Computed values

crystal & symmetry & case & method & mean NN distance [Å] & slab thickness between the outermost nuclei [Å] & shortest nearest-neighbor distance [Å] \\
\hline
Al2PAs & P3m1 & (11-20) surface, 11.8 Å film & PBEsol & 2.371 & 10.48 & 2.308 \\
ZnHg$_{2}$SSe$_{2}$ & Cm & (010) surface plane, t$_{film}$ = 4.2 Å & PBE & 2.414 & 2.629 & 2.297 \\